Computed values

Task: estimate the r2SCAN result for Zr₂N₂Se (P6₃/mmc).
Answer: rms displacement along one axis at 298 K (Zr) 0.059 Å, rms displacement along one axis at 298 K (N) 0.069 Å and rms displacement along one axis at 298 K (Se) 0.068 Å

Task: estimate the r2SCAN+SOC result for electrons as charge carriers in lithium hexafluoroaurate (R3̄) (remark: The electrons are so heavy that they may hop rather than move in bands, which the calculation assumes).
Answer: Seebeck coefficient at 600 K (doping 1e+18 per cm³) -890 μV/K, Seebeck coefficient at 600 K (doping 1e+19 per cm³) -691 μV/K, Seebeck coefficient at 600 K (doping 1e+20 per cm³) -493 μV/K and Seebeck coefficient at 600 K (doping 1e+21 per cm³) -293 μV/K